Computed values

VFe (space group R-3m) by PBEsol → net magnetic moment 0.39 μB per atom [expt.: VFe (CuZn type, Pm-3m): saturation moment per atom = 0.49 μB (0 K, ordered state)]
monoclinic TiTaGe2Si2 (space group C2, No. 5) by PBEsol (remark: without LO-TO splitting) → highest zone-center phonon frequency 376 cm⁻¹
rhombohedral Ti2NO (space group R-3m, No. 166), (11-20) surface, 9.0 Å film by PBEsol → work function 3.10 eV
wurtzite ZnTe, (11-20) surface, 6.4 Å film by PET-OMat-S (machine-learned potential) → surface energy 0.21 J/m² [expt.: ZnTe (F-43m): surface energy = 0.56 J/m² ((110) face, fracture energy, fracture experiments)]
tetragonal HfZrN2F2 (space group P-4m2, No. 115), neutral Zr self-interstitial, 24-atom cell by LAK → calculated widest gap near the Fermi level 2.034 eV, calculated gap between filled and empty levels 1.496 eV
BaSrF2Cl2 (space group Imma) by SevenNet-l3i5 (machine-learned potential) → transverse speed of sound in a polycrystal 2.028 km/s, elastic Debye temperature 239.4 K
Pb2HfTiO6 (space group P4mm) by HSE06 (remark: doubtful: the step to a band edge, which was taken from another method's bands, may not hold here) → calculated band gap 3.77 eV
hexagonal NbZrN2 (space group P-6m2, No. 187), O on the N site, 1 in 18 by PBEsol → lattice constant a 3.040 Å, lattice constant c 5.529 Å, mean distance from the doped site to its 6 nearest neighbours 2.268 Å, change in volume per atom 0.141 %
orthorhombic LiHS (space group Ama2, No. 40), neutral H self-interstitial, 48-atom cell by PBE → calculated widest gap near the Fermi level 3.388 eV, calculated gap between filled and empty levels 0.000 eV
cubic Ba2ZrTiO6 (space group Fm-3m, No. 225), Bi on the Ti site, 1 in 4 by PBEsol (remark: doubtful) → net spin moment of the cell 0.406 μB, largest spin moment on one atom 0.097 μB
In2AlGaP2As2 (space group Fmm2) by PBEsol → volume 24.0 Å³ per atom
monoclinic PtNi5 (space group C2/m, No. 12), (100) surface, 18.4 Å film by PBEsol → density of states within about 0.2 eV of the Fermi level 1.659 states/eV per atom, spin polarisation near the Fermi level -76.80 %, largest spin moment on one atom 0.821 μB
monoclinic BiSbTe3 (space group P2/m, No. 10), two-dimensional (2D) nanosheet, 2 layers by PBE+D3(BJ) → ionization potential 4.81 eV
rhombohedral MgMnO3 (space group R-3, No. 148) by PBEsol → lattice constant a 4.927 Å, lattice constant c 13.67 Å [expt.: a = 4.945, c = 13.73 Å (ilmenite, 298 K)]
rhombohedral ZnSiSb2 (space group R3m, No. 160), Ag on the Zn site, 1 in 7 by r2SCAN+SOC (remark: doubtful: it includes the strain energy of another functional's geometry) → substitution energy 0.89 eV
MoB2, (11-20)-oriented film, about 11 Å thick by r2SCAN → density of states within about 0.2 eV of the Fermi level 0.472 states/eV per atom
TaZnB4 (space group Pmmm), C substituting for B (site 2 of 2), 3.12% C by PBE → lattice constant a 3.054 Å, lattice constant b 3.380 Å, lattice constant c 5.309 Å, mean distance from the doped site to its 3 nearest neighbours 1.679 Å, change in volume per atom -0.093 %
trigonal Nb2Mn (space group P-3m1, No. 164) by PBEsol → density of states within about 0.2 eV of the Fermi level 0.774 states/eV per atom, mean Fermi velocity 4.700 10⁵ m/s
tetragonal In3GaAl2Sb6 (space group P-4m2, No. 115) by PBE → lattice constant a 4.546 Å, lattice constant c 19.29 Å
Ni2ZnGa (space group P4/mmm), (110) surface, 4.0 Å film by r2SCAN → density of states within about 0.2 eV of the Fermi level 0.644 states/eV per atom
monoclinic CoNi4 (space group C2/m, No. 12), (001) surface, 10.5 Å film by PBEsol → work function 4.70 eV
monoclinic Ga4Al3As7 (space group Cm, No. 8), neutral Al-site vacancy (site 1 of 3), 42-atom cell by PBE → largest spin moment on one atom 0.133 μB
WZrS3Se, sheet by PBEsol (remark: doubtful) → work function 5.80 eV
monoclinic MoSeS (space group Pm, No. 6), two-dimensional (2D) nanosheet, 1 layer by HSE06@PBE → calculated smallest direct gap 2.133 eV
rhombohedral LaNi2Si (space group R-3m, No. 166) by r2SCAN → density of states within about 0.2 eV of the Fermi level 0.612 states/eV per atom, mean Fermi velocity 4.564 10⁵ m/s
trigonal PtAuSn2 (space group P-3m1, No. 164), (11-20) surface, 6.4 Å film by PBE → density of states within about 0.2 eV of the Fermi level 0.589 states/eV per atom
cubic Ba2PbTiO6 (space group Fm-3m, No. 225), neutral Pb on the Ba site, 30-atom cell, from the pure elements by PBE → formation energy 4.13 eV
rhombohedral ordered AlAs0.75Sb0.25 (space group R3m, No. 160) by PET-MAD-S 1.6+D3(BJ) (machine-learned potential) → bulk modulus 65 GPa
FePS3, sheet by RPBE → net magnetic moment 0.66 μB per atom
rhombohedral Li2TaNbO6 (space group R-3, No. 148) by PBE → hole mass (harmonic mean over directions) 1.852 m_e
TiO, (11-20) film, about 8 Å thick, with Co for the outermost Ti by rVV10 → work function 4.61 eV
gamma-CuBr (space group F-43m, No. 216), (110) surface, 8.1 Å film by GLLB-SC → calculated smallest direct gap 3.187 eV [expt.: bulk CuBr (F-43m): band gap = 3.08 eV (direct)]